Calculated properties

LDA gives GaBiAl2O6 [Pm] (remark: doubtful: it includes the strain energy of another functional's geometry) a formation energy of -2.47 eV per atom.
r2SCAN gives In₃GaPSb₃ [No. 38] a formation energy of -0.25 eV per atom.
r2SCAN gives LaGaAl2Sb4 [Cm] a mean distance from the La site to its 4 nearest neighbours of 3.114 Å.
LDA gives Mo2MnFe [P4/mmm] a density of states within about 0.2 eV of the Fermi level of 1.291 states/eV per atom, a mean Fermi velocity of 2.430 10⁵ m/s, a spin polarisation near the Fermi level of 22.71 % and a largest spin moment on one atom of 1.638 μB.